unsupported 4-cation-layer HfO2 (001) slab cleaved from the centrosymmetric orthorhombic Pbcn phase, indices in the a, b, c = 4.9, 5.7, 5.2 Å setting, adsorbate-free / r²SCAN+rVV10 (remark: not checked against measurements; the k-mesh can miss a band edge) / ionisation energy (mean of both faces): 6.89 eV / electron affinity (mean of both faces): 2.84 eV / calculated band gap (counting any surface states): 4.05 eV
Co_1 on clean AlN(10-10) / rev-vdW-DF2 (remark: the same calculation in r2SCAN+rVV10 missed its lab check on metal adatoms; functionals disagree on its spin) / adsorption energy from the free atom (negative if bound): -2.809 eV
Rh(111)/w-AlN(0001)/Rh(111) capacitor in short circuit, thickness 8 cation planes, fcc-Rh strained in plane to the ferroelectric, atomically sharp interfaces, monodomain, plane index increasing along P / r²SCAN+rVV10 (remark: not checked against measurements) / out-of-plane polar cation-anion offset in cation plane 7: 0.59 Å / out-of-plane polar cation-anion offset in cation plane 8: 0.63 Å
I in place of one Ni atom 4.0 Å below the ferromagnetic Ni(111) surface / rev-vdW-DF2 / height of I above the clean surface's top atoms: -3.93 Å / displacement of I from the lattice site: 0.08 Å / distance from I to the nearest Ni: 2.53 Å / Bader charge of I: 0.11 e / change in the slab's magnetic moment: -2.6 μB / largest displacement of a host atom: 0.20 Å
gas-phase dissociative electron attachment e⁻ + MoCl5(NMe3) → MoCl4(NMe3) + Cl⁻ / ωB97M-V//ωB97X-D3(BJ) (remark: not checked against measurements) / thermochemical threshold energy at 0 K: -2.21 eV
C (Fd-3m), interstitial W / r²SCAN with HSE06 band edges (remark: a lower state may be missing; not converged with the cell's size; spin-orbit coupling matters here, and is left out; less sure for a partly filled d or f shell; the host's gap may be too narrow) / transition level above valence band (+1/0): 1.05 eV / transition level below conduction band (+1/0): 4.25 eV / transition level above valence band (0/-1): 4.81 eV / transition level below conduction band (0/-1): 0.49 eV
a-InGaZnO4 obtained at a quenching rate of 3 K ps⁻¹, 24 In atoms, non-defective cell, melt-quench realization 4 / r²SCAN (remark: not checked against measurements; a learned potential made the glass) / standard deviation over atoms of the initial-state In 1s shift: 0.28 eV / lowest initial-state In 1s binding-energy shift (relative to their mean): -0.49 eV / highest initial-state In 1s binding-energy shift (relative to their mean): 0.50 eV
Ga-doped, O-deficient tetragonal Hf0.5Zr0.5O2 (P42/nmc) with Ga on 6.25% of cation sites and compensating vacancies on 1.56% of O sites, lattice-matched to the polar phase's (001) plane under 0% biaxial strain, own minimum-energy orientation, cation disorder from a single Hf15Zr15Ga2O63 SQS / LDA (remark: not checked against measurements; the tetragonal cell is distorted, and is tetragonal only on average) / mean optical permittivity: 5.27
oxygen vacancy in amorphous gallium–zinc oxide (Ga:Zn atomic ratio 1:5), realization no. 5 of the 150-atom cell / r²SCAN (remark: a learned potential made the glass; not checked against measurements) / mean energy over all O sites, relative to the most stable form found (charge +2, each only locally relaxed): 1.44 eV / standard deviation of the energy over all O sites (charge +2, each only locally relaxed): 0.68 eV
indium gallium oxide (amorphous, 3 In per 1 Ga), O atom (bonded to 3 In at 2.07 to 2.25 Å), non-defective cell, melt-quench realization 4 / r²SCAN with semicore states (remark: such values missed their lab check; a learned potential made the glass) / quadrupole coupling C_Q of ¹⁷O: -3.22 MHz
reaction Al(iPr-amd)(C2H5)2* → Al(iPr-amd)(C2H5)* + C2H5* on Al-terminated θ-CuAl2(001), iPr-amd: N,N'-diisopropylacetamidinate / harmonic transition-state theory on RPBE//rev-vdW-DF2 (remark: the reactant is unbound in this method, so this means little) / log10 of the forward rate constant in s⁻¹ (200 °C): 4.2 / log10 of the forward rate constant in s⁻¹ (300 °C): 5.7 / log10 of the forward rate constant in s⁻¹ (400 °C): 6.7
bare Ru(0001) versus α-cristobalite SiO2(101) with 4.9 Si-H per nm², initial uptake of tricarbonyl(trimethylenemethane)ruthenium after the inhibitor aniline (100 Pa; a full layer wherever it stays), precursor supplied at 10 Pa / transition-state theory on optB88-vdW//r²SCAN+rVV10 (no better than guessing on published processes) (remark: r2SCAN+rVV10 missed its lab check on sticking probabilities; first steps on ideal surfaces, not a film's selectivity; this approach missed its lab check on selectivity; uptake on H-terminated cristobalite may be too high; uptake on Ru(0001) may be too high) / log10 of the uptake rate on Ru(0001) over that on H-terminated cristobalite (150 °C): 18.9 / log10 of the uptake rate on Ru(0001) over that on H-terminated cristobalite (250 °C): 15.9 / log10 of the uptake rate on Ru(0001) over that on H-terminated cristobalite (350 °C): 13.8
gallium zinc oxide (amorphous, 5 Ga per 1 Zn), Zn atom (bonded to 5 O; 3.85 Å from the defect) at an O vacancy (charge +2; the missing O was bonded to 3 Ga; nearest metals Ga at 2.3 Å, Ga at 2.3 Å, Ga at 2.6 Å, Ga at 2.8 Å and Ga at 3.5 Å) / HSE06 on r²SCAN geometries (remark: such values missed their lab check; a learned potential made the glass) / quadrupole coupling C_Q of ⁶⁷Zn: -14.9 MHz
aqueous species PdCl(H2O)3⁺, SP-4 geometry, singlet spin state / ωB97M-V/SMD//B3LYP-D4 with no outer waters / Wiberg bond order from Pd to Cl: 0.58 / lowest Wiberg bond order from Pd to water: 0.24 / highest Wiberg bond order from Pd to water: 0.32
Re lattice-matched in-plane to an Zr(0001) substrate, film thickness of 2 monolayers / r²SCAN+rVV10 (remark: the slab's magnetism may be an artefact) / work function: 4.63 eV / shortest distance from the first layer to substrate Zr: 2.97 Å / magnitude of the top layer's Hirshfeld spin moment per atom: 0.00 μB / top layer's d-band centre relative to the Fermi level: -1.31 eV
the gas-phase reaction GeBr2 → GeBr + Br / ωB97M(2)//PBE0-D3(BJ) / bond dissociation enthalpy at 298 K: 332.6 kJ/mol
diffusion of the Rh vacancy in bulk CsCl-type RhAl / r²SCAN (remark: not checked against measurements) / migration barrier: 3.64 eV
[Fe(CN)2(H2O)4] species in an aqueous medium, octahedral, quintet, ligand bound by 2 C; ligand, in any protonation state: cyanide / ωB97M-V/SMD//B3LYP-D4 with no outer waters / Wiberg bond order from Fe to the ligand's C: 0.32 / lowest Wiberg bond order from Fe to water: 0.12 / highest Wiberg bond order from Fe to water: 0.13
Ruddlesden-Popper-type Sr4Ti3O10, stress-free, space group Cmce / r²SCAN+rVV10 (remark: not checked against measurements; its symmetry isn't settled) / mean bond length of Sr: 2.705 Å / shortest bond of Sr: 2.474 Å / effective coordination number of Sr: 10.3 / largest displacement of Sr from its ideal site: 0.02 Å / mean bond length of Ti: 1.951 Å / shortest bond of Ti: 1.946 Å
wz-Al0.75Sc0.25N with a cation-site Ga concentration of 8.33%, film orientation (0001), -3% biaxial strain, single quasi-random Al32Sc12Ga4N48 supercell, lowest unconstrained path located for switching 48 formula units / LDA (remark: not checked against measurements) / switching barrier: 88.3 meV per formula unit
gaseous Ni(PF3)4, name: tetrakis(trifluorophosphine)nickel / binary-encounter-Bethe (BEB) theory on Hartree-Fock orbitals with an ωB97M-V threshold (remark: not checked against measurements; its ionization threshold is unsure; Hartree-Fock's electronic state may differ from DFT's) / total electron-impact ionization cross section at 10 eV: 0.109 Å² / total electron-impact ionization cross section at 12 eV: 0.466 Å² / total electron-impact ionization cross section at 15 eV: 1.02 Å² / total electron-impact ionization cross section at 20 eV: 2.40 Å² / total electron-impact ionization cross section at 30 eV: 8.40 Å² / total electron-impact ionization cross section at 50 eV: 16.2 Å²
an O vacancy in amorphous In-Ga-Zn oxide (In:Ga:Zn = 1:2:1), 171-atom sample no. 4, Fermi level at the conduction band minimum, against ½O2 / HSE06 (relaxed in HSE06) (remark: a learned potential made the glass; not checked against measurements) / formation energy at the most stable site (charge +2): 2.11 eV / formation energy at the most stable site (charge 0): 2.66 eV
InI2 + Cl⁻ channel of DEA to gaseous InClI2 / CCSD(T)//ωB97X-D3(BJ) (remark: not checked against measurements) / thermochemical threshold energy at 0 K: 0.09 eV
B-O5Ta2 (C2/c), Al at an interstitial site (Al_i), best-case growth conditions for incorporation, μ_Al = -2 eV with the elemental standard state as zero / r²SCAN with HSE06 band edges + a polaron self-interaction correction (remark: a lower state may be missing; not checked against measurements) / formation energy with Fermi level at valence band top (charge +2): -6.69 eV